Calculations on ordered Sr0.25Ca0.75Ag2 (space group R3m) with r²SCAN yield a perceptual lightness L* of 91, a CIE 1976 a* coordinate of -2, a CIELAB b* of 13 and a chroma (C*ab) of 13.
With r2SCAN+rVV10, we obtain for Ba6Sn2NS (space group Fm-3m) a perceptual lightness L* of 67, a CIE 1976 a* coordinate of -2, a CIELAB b* of -5 and a chroma (C*ab) of 6.
Calculations on Ti6Ni7Al16 (space group Fm-3m) with r²SCAN yield a perceptual lightness L* of 79, a CIE 1976 a* coordinate of -2, a CIELAB b* of 8 and a chroma (C*ab) of 8.
With r²SCAN, we obtain for CaYCuAg (space group F-43m) a perceptual lightness L* of 72, a CIE 1976 a* coordinate of -8, a CIELAB b* of 10 and a chroma (C*ab) of 13.
With r2SCAN+rVV10, we obtain for AuSb5 (space group C2/m) a perceptual lightness L* of 94, a CIE 1976 a* coordinate of 0.00, a CIELAB b* of 1 and a chroma (C*ab) of 1.
With r²SCAN, we obtain for Ti3ZnC (space group Pm-3m) a perceptual lightness L* of 79, a CIE 1976 a* coordinate of -7, a CIELAB b* of 4 and a chroma (C*ab) of 8.
With r²SCAN, we obtain for Au6ZnBi (space group P4/mmm) a perceptual lightness L* of 86, a CIE 1976 a* coordinate of 3, a CIELAB b* of 5 and a chroma (C*ab) of 5.
Calculations on Ag7Au2 (space group P-31m) with r²SCAN yield a perceptual lightness L* of 97, a CIE 1976 a* coordinate of -6, a CIELAB b* of 16 and a chroma (C*ab) of 17.
Calculations on FeRhPt (space group Cmcm) with r²SCAN yield a perceptual lightness L* of 85, a CIE 1976 a* coordinate of 0.00, a CIELAB b* of 0.00 and a chroma (C*ab) of 0.00.
Calculations on NiAs-type CoS with r²SCAN yield a perceptual lightness L* of 75, a CIE 1976 a* coordinate of -3, a CIELAB b* of 2 and a chroma (C*ab) of 3.
Calculations on LaRh4Sn6 (space group I-42m) with r²SCAN yield a perceptual lightness L* of 77, a CIE 1976 a* coordinate of -2, a CIELAB b* of 1 and a chroma (C*ab) of 3.
Calculations on Nb2Ru3In2 (space group R-3m) with r²SCAN yield a perceptual lightness L* of 76, a CIE 1976 a* coordinate of 0.00, a CIELAB b* of -3 and a chroma (C*ab) of 3.
Calculations on Sr3InO (space group P63/mmc) with r2SCAN+rVV10 yield a perceptual lightness L* of 76, a CIE 1976 a* coordinate of -6, a CIELAB b* of 18 and a chroma (C*ab) of 19.
Calculations on Sc2Hf3TaN6 (space group C2/m) with r²SCAN yield a perceptual lightness L* of 94, a CIE 1976 a* coordinate of -3, a CIELAB b* of 12 and a chroma (C*ab) of 12.
Calculations on Y3Mg7Ir4 (space group C2/m) with r²SCAN yield a perceptual lightness L* of 81, a CIE 1976 a* coordinate of 0.00, a CIELAB b* of 3 and a chroma (C*ab) of 3.
With r²SCAN, we obtain for LaCuAl2 (space group Cmcm) a perceptual lightness L* of 76, a CIE 1976 a* coordinate of 1, a CIELAB b* of -1 and a chroma (C*ab) of 2.